DFT results

- CoPt$_{3}$GeSi$_{3}$ (No. 6), uniaxial [100] strain of -0.75%: PET-OMat-S (machine-learned potential) E$_{strain}$ 0.384 meV atom⁻¹, stress along the uniaxial loading direction (positive for tension) -1.112 GPa
- AgBiF4 (Cmmm): RPBE lowest zone-centre optic mode frequency (negative when imaginary) -29.52 cm^-1